Formula & Symmetry & Theory & Result & measured \\
\hline
zinc-blende ZnS & F-43m & PBEsol & theoretical density 4.226 g/cm^3; mean NN distance 2.317 Å; unit-cell parameter a 5.350 Å; average nearest-neighbor distance at the 4-coordinate Zn site 2.317 Å & density 4.08 g/cm³ (cubic), a = 5.42 Å (β) \\
Al$_{4}$AsP$_{3}$ & P$\bar{4}$m2 & PBEsol & theoretical density 2.719 g/cm^3; mean NN distance 2.384 Å; unit-cell parameter a 3.906 Å; unit cell dimension c 11.04 Å; average nearest-neighbor distance at the 4-coordinate P site 2.377 Å & - \\
NbAgCuAl & P4mm & PBEsol & theoretical density 8.084 g/cm^3; mean NN distance 2.631 Å; unit-cell parameter a 2.847 Å; unit cell dimension c 7.380 Å; average nearest-neighbor distance at the 12-coordinate Nb site 2.861 Å & - \\
GaYN$_{2}$ & P$\bar{4}$m2 & PBEsol & theoretical density 5.367 g/cm^3; mean NN distance 2.064 Å; unit-cell parameter a 3.457 Å; unit cell dimension c 4.833 Å; average nearest-neighbor distance at the 4-coordinate Y site 2.212 Å & - \\